DFT results

Fe substituting for S in free-standing monolayer 2H-WS$_2$ was studied in dielectric-dependent range-separated hybrid r2SCAN, where its most stable charge with Fermi level in mid gap equals 0.00 e, its highest stable charge equals 1 e and its lowest stable charge equals -1 e.
Within rev-vdW-DF2, free-standing 2H-WSe$_2$ ML with Ti at one W site and an H atom adsorbed beside it is found to have a most stable charge with Fermi level in mid gap of -1 e.
Within rev-vdW-DF2, Co substituting for S in free-standing monolayer 2H-MoS$_2$ is found to have a most stable charge with Fermi level in mid gap of 0.00 e.
Within rev-vdW-DF2, an adatom of Cr on free-standing monolayer h-BN (remark: a further charge may be stable) is found to have a most stable charge with Fermi level in mid gap of 0.00 e.